compound	space group	method	calculated VBM–CBM gap [eV]
CuSiS2Se	C2/m	r²SCAN+rVV10	0.0